MACE-MPA-0 (machine-learned potential) run on Lu2AlSn3O6 (space group C2/m) finished: isotropic shear modulus μ (Hill approximation) = 50.65 GPa, isotropic Young's modulus in the Voigt–Reuss–Hill (VRH) scheme = 132.0 GPa, Poisson's ratio (Voigt–Reuss–Hill average) = 0.303, v_L (polycrystal) = 4.861 km/s, transverse sound velocity v_t of the polycrystalline aggregate = 2.585 km/s, Θ_D (elastic) = 347.7 K
PBEsol run on CsSrIrH6 (space group F-43m) finished: isotropic shear modulus μ (Hill approximation) = 4.43 GPa, isotropic Young's modulus in the Voigt–Reuss–Hill (VRH) scheme = 12.70 GPa, C11 = 52.55 GPa, C12 = 22.57 GPa, C44 = 1.31 GPa
PET-MAD-S 1.6 (machine-learned potential) run on Pt3Li2 (space group P-3m1) finished: isotropic shear modulus μ (Hill approximation) = 56.58 GPa, isotropic Young's modulus in the Voigt–Reuss–Hill (VRH) scheme = 147.8 GPa, C11 = 310.5 GPa, C12 = 101.9 GPa, C13 = 47.36 GPa, C33 = 184.3 GPa
PET-OMat-S (machine-learned potential) run on MgHg2ZnTe4 (space group P-4m2) finished: isotropic shear modulus μ (Hill approximation) = 14.52 GPa, isotropic Young's modulus in the Voigt–Reuss–Hill (VRH) scheme = 38.32 GPa, C11 = 59.17 GPa, C12 = 17.43 GPa, C13 = 29.64 GPa, C33 = 46.39 GPa
PET-OMAD-S (machine-learned potential) run on CdZn3S3Te (space group Cm) finished: isotropic shear modulus μ (Hill approximation) = 25.89 GPa, isotropic Young's modulus in the Voigt–Reuss–Hill (VRH) scheme = 67.93 GPa, Poisson's ratio (Voigt–Reuss–Hill average) = 0.312, v_L (polycrystal) = 4.399 km/s, transverse sound velocity v_t of the polycrystalline aggregate = 2.300 km/s, Θ_D (elastic) = 271.1 K
PET-OMat-S (machine-learned potential) run on ScPt6Cu (space group P4/mmm) finished: isotropic shear modulus μ (Hill approximation) = 73.29 GPa, isotropic Young's modulus in the Voigt–Reuss–Hill (VRH) scheme = 196.2 GPa, C11 = 264.1 GPa, C12 = 168.9 GPa, C13 = 172.3 GPa, C33 = 268.2 GPa
MACE-MPA-0 (machine-learned potential) run on Ru3Rh2Al5 (space group P2/m) finished: isotropic shear modulus μ (Hill approximation) = 130.8 GPa, isotropic Young's modulus in the Voigt–Reuss–Hill (VRH) scheme = 322.6 GPa, Poisson's ratio (Voigt–Reuss–Hill average) = 0.233, v_L (polycrystal) = 6.904 km/s, transverse sound velocity v_t of the polycrystalline aggregate = 4.072 km/s, Θ_D (elastic) = 563.4 K
PET-OMat-S (machine-learned potential) run on ScInZr4N6 (space group C2/m) finished: isotropic shear modulus μ (Hill approximation) = 127.4 GPa, isotropic Young's modulus in the Voigt–Reuss–Hill (VRH) scheme = 318.6 GPa, highest Gamma-point phonon wavenumber of the calculated cell = 550.1 cm⁻¹, enthalpy of mixing ΔH_mix from the P-3m1 end members ScZr2N3 and InZr2N3 = 16.11 meV atom⁻¹, Poisson's ratio (Voigt–Reuss–Hill average) = 0.251, v_L (polycrystal) = 7.444 km/s
AM05 run on InGa3P3Sb (space group P3m1) finished: isotropic shear modulus μ (Hill approximation) = 36.86 GPa, isotropic Young's modulus in the Voigt–Reuss–Hill (VRH) scheme = 93.02 GPa, C11 = 115.7 GPa, C12 = 45.89 GPa, C13 = 29.70 GPa, C33 = 144.6 GPa
PBEsol run on AgNi2In (space group P63/mmc) finished: isotropic shear modulus μ (Hill approximation) = 33.26 GPa, isotropic Young's modulus in the Voigt–Reuss–Hill (VRH) scheme = 92.41 GPa, C11 = 190.2 GPa, C12 = 140.5 GPa, C13 = 87.43 GPa, C33 = 238.3 GPa
PET-OMat-S (machine-learned potential) run on Sr2RhAuN (space group P4/mmm) finished: isotropic shear modulus μ (Hill approximation) = 33.60 GPa, isotropic Young's modulus in the Voigt–Reuss–Hill (VRH) scheme = 86.20 GPa, C11 = 103.4 GPa, C12 = 23.39 GPa, C13 = 32.53 GPa, C33 = 269.2 GPa
PET-OMat-S (machine-learned potential) run on Sc2MnNiAu8 (space group I4/mmm) finished: isotropic shear modulus μ (Hill approximation) = 26.38 GPa, isotropic Young's modulus in the Voigt–Reuss–Hill (VRH) scheme = 73.79 GPa, C11 = 196.8 GPa, C12 = 47.01 GPa, C13 = 107.5 GPa, C33 = 183.5 GPa
PET-OMat-S (machine-learned potential) run on Sr2Pd2Au2SiGe3 (space group C2) finished: isotropic shear modulus μ (Hill approximation) = 28.59 GPa, isotropic Young's modulus in the Voigt–Reuss–Hill (VRH) scheme = 75.75 GPa, highest Gamma-point phonon wavenumber of the calculated cell = 279.6 cm⁻¹, enthalpy of mixing ΔH_mix from the I-4m2 end members SrPdAuSi2 and SrPdAuGe2 = -1.297 meV atom⁻¹, Poisson's ratio (Voigt–Reuss–Hill average) = 0.325, v_L (polycrystal) = 3.662 km/s
PET-OMat-S (machine-learned potential) run on Y4Ga3Si (space group Cm) finished: isotropic shear modulus μ (Hill approximation) = 46.30 GPa, isotropic Young's modulus in the Voigt–Reuss–Hill (VRH) scheme = 114.0 GPa, highest Gamma-point phonon wavenumber of the calculated cell = 275.6 cm⁻¹, enthalpy of mixing ΔH_mix from the Cmcm end members YGa and YSi = -11.22 meV atom⁻¹, Poisson's ratio (Voigt–Reuss–Hill average) = 0.231, v_L (polycrystal) = 5.029 km/s
PBEsol run on CuTiP2 (space group P4/nmm) finished: isotropic shear modulus μ (Hill approximation) = 73.38 GPa, isotropic Young's modulus in the Voigt–Reuss–Hill (VRH) scheme = 188.8 GPa, C11 = 246.3 GPa, C12 = 113.0 GPa, C13 = 99.69 GPa, C33 = 215.1 GPa
PBEsol run on Zr3Pd4BiAs3 (space group I222) finished: isotropic shear modulus μ (Hill approximation) = 38.32 GPa, isotropic Young's modulus in the Voigt–Reuss–Hill (VRH) scheme = 103.5 GPa, highest Gamma-point phonon wavenumber of the calculated cell = 249.5 cm⁻¹, enthalpy of mixing ΔH_mix from the I-42m end members Zr3Pd4As4 and Zr3Pd4Bi4 = 22.37 meV atom⁻¹, Poisson's ratio (Voigt–Reuss–Hill average) = 0.350, v_L (polycrystal) = 4.502 km/s
PBEsol run on Cu2SiTe3 (space group Cmc21) finished: isotropic shear modulus μ (Hill approximation) = 27.21 GPa, isotropic Young's modulus in the Voigt–Reuss–Hill (VRH) scheme = 71.10 GPa, Poisson's ratio (Voigt–Reuss–Hill average) = 0.307, v_L (polycrystal) = 4.076 km/s, transverse sound velocity v_t of the polycrystalline aggregate = 2.153 km/s
PBEsol run on Ga2Al2P3N (space group P3m1) finished: isotropic shear modulus μ (Hill approximation) = 44.59 GPa, isotropic Young's modulus in the Voigt–Reuss–Hill (VRH) scheme = 115.5 GPa, C11 = 147.3 GPa, C12 = 69.44 GPa, C13 = 53.52 GPa, C33 = 205.1 GPa
PET-OMat-S (machine-learned potential) run on TiAu2Cd (space group Fm-3m) finished: isotropic shear modulus μ (Hill approximation) = 31.95 GPa, isotropic Young's modulus in the Voigt–Reuss–Hill (VRH) scheme = 88.07 GPa, C11 = 134.4 GPa, C12 = 113.7 GPa, C44 = 64.81 GPa, Poisson's ratio (Voigt–Reuss–Hill average) = 0.378
MACE-MPA-0 (machine-learned potential) run on Sn2Pb3Si3 (space group Amm2) finished: isotropic shear modulus μ (Hill approximation) = 9.76 GPa, isotropic Young's modulus in the Voigt–Reuss–Hill (VRH) scheme = 27.01 GPa, highest Gamma-point phonon wavenumber of the calculated cell = 322.2 cm⁻¹, Poisson's ratio (Voigt–Reuss–Hill average) = 0.384, v_L (polycrystal) = 2.878 km/s, transverse sound velocity v_t of the polycrystalline aggregate = 1.251 km/s
PET-OMat-S (machine-learned potential) run on Mg2Rh3In (space group Cmmm) finished: isotropic shear modulus μ (Hill approximation) = 63.75 GPa, isotropic Young's modulus in the Voigt–Reuss–Hill (VRH) scheme = 163.7 GPa, Poisson's ratio (Voigt–Reuss–Hill average) = 0.284, v_L (polycrystal) = 5.054 km/s, transverse sound velocity v_t of the polycrystalline aggregate = 2.778 km/s, Θ_D (elastic) = 367.2 K
PET-OMAD-S (machine-learned potential) run on Sn3PbTe4 (space group Pm-3m) finished: isotropic shear modulus μ (Hill approximation) = 21.30 GPa, isotropic Young's modulus in the Voigt–Reuss–Hill (VRH) scheme = 54.69 GPa, highest Gamma-point phonon wavenumber of the calculated cell = 85.80 cm⁻¹, enthalpy of mixing ΔH_mix from the Fm-3m end members PbTe and SnTe = 4.108 meV atom⁻¹, Poisson's ratio (Voigt–Reuss–Hill average) = 0.284, v_L (polycrystal) = 3.165 km/s
PBEsol run on wolframite-type indium niobate finished: isotropic shear modulus μ (Hill approximation) = 64.87 GPa, isotropic Young's modulus in the Voigt–Reuss–Hill (VRH) scheme = 173.2 GPa, Poisson's ratio (Voigt–Reuss–Hill average) = 0.335, v_L (polycrystal) = 6.468 km/s, transverse sound velocity v_t of the polycrystalline aggregate = 3.225 km/s
PET-MAD-S 1.6 (machine-learned potential) run on Ag2AlIn (space group R3m) finished: isotropic shear modulus μ (Hill approximation) = 20.41 GPa, isotropic Young's modulus in the Voigt–Reuss–Hill (VRH) scheme = 55.56 GPa, C11 = 113.4 GPa, C12 = 50.71 GPa, C13 = 41.21 GPa, C33 = 108.2 GPa
PET-OMAD-S (machine-learned potential) run on TaW (space group Cmme) finished: isotropic shear modulus μ (Hill approximation) = 68.91 GPa, isotropic Young's modulus in the Voigt–Reuss–Hill (VRH) scheme = 187.9 GPa, Poisson's ratio (Voigt–Reuss–Hill average) = 0.363, v_L (polycrystal) = 4.191 km/s, transverse sound velocity v_t of the polycrystalline aggregate = 1.944 km/s, Θ_D (elastic) = 255.5 K
Stillinger-Weber (force field) run on HgZn4SSe4 (space group I-4m2) finished: isotropic shear modulus μ (Hill approximation) = 26.42 GPa, isotropic Young's modulus in the Voigt–Reuss–Hill (VRH) scheme = 69.90 GPa, C11 = 99.13 GPa, C12 = 42.84 GPa, C13 = 52.85 GPa, C33 = 96.87 GPa
MACE-MPA-0 (machine-learned potential) run on Mo2TaW2N5 (space group P3m1) finished: isotropic shear modulus μ (Hill approximation) = 174.5 GPa, isotropic Young's modulus in the Voigt–Reuss–Hill (VRH) scheme = 459.2 GPa, C11 = 635.6 GPa, C12 = 307.0 GPa, C13 = 263.8 GPa, C33 = 811.2 GPa
PET-OMAD-S (machine-learned potential) run on LaPdSb (space group F-43m) finished: isotropic shear modulus μ (Hill approximation) = 29.98 GPa, isotropic Young's modulus in the Voigt–Reuss–Hill (VRH) scheme = 80.57 GPa, C11 = 141.6 GPa, C12 = 58.18 GPa, C44 = 23.97 GPa, Poisson's ratio (Voigt–Reuss–Hill average) = 0.344
PET-MAD-S 1.6 (machine-learned potential) run on Hg6S2Te3Se (space group P1) finished: isotropic shear modulus μ (Hill approximation) = 13.52 GPa, isotropic Young's modulus in the Voigt–Reuss–Hill (VRH) scheme = 36.81 GPa, highest Gamma-point phonon wavenumber of the calculated cell = 244.0 cm⁻¹, enthalpy of mixing ΔH_mix from the Cc end members Hg3SSe2 and Hg3STe2 = 3.155 meV atom⁻¹, Poisson's ratio (Voigt–Reuss–Hill average) = 0.362, v_L (polycrystal) = 2.851 km/s
PBEsol run on In5GaP4As2 (space group P3m1) finished: isotropic shear modulus μ (Hill approximation) = 31.33 GPa, isotropic Young's modulus in the Voigt–Reuss–Hill (VRH) scheme = 80.79 GPa, C11 = 110.6 GPa, C12 = 42.83 GPa, C13 = 36.45 GPa, C33 = 123.5 GPa
HSE06 run on Na4Zn (space group I4/mmm) finished: isotropic shear modulus μ (Hill approximation) = 3.85 GPa, isotropic Young's modulus in the Voigt–Reuss–Hill (VRH) scheme = 10.16 GPa, C11 = 15.23 GPa, C12 = 3.95 GPa, C13 = 8.68 GPa, C33 = 11.79 GPa
MACE-MPA-0 (machine-learned potential) run on HfZr3N (space group Pm-3m) finished: isotropic shear modulus μ (Hill approximation) = 60.32 GPa, isotropic Young's modulus in the Voigt–Reuss–Hill (VRH) scheme = 157.3 GPa, C11 = 191.8 GPa, C12 = 104.4 GPa, C44 = 74.85 GPa, Poisson's ratio (Voigt–Reuss–Hill average) = 0.304